| Formula | Symmetry | Case | Method | Electron mobility at 300 K (mean over directions) [cm²/(V s)] | Electron mobility at 300 K (in the strained plane, on average) [cm²/(V s)] | Electron mobility at 300 K (normal to the strained plane) [cm²/(V s)] |
|---|---|---|---|---|---|---|
| AlBN2 | Cm | -0.5% biaxial strain in the (001) plane | PBEsol on HSE06 bands with spin–orbit coupling | 147.2 | 168.8 | 104.0 |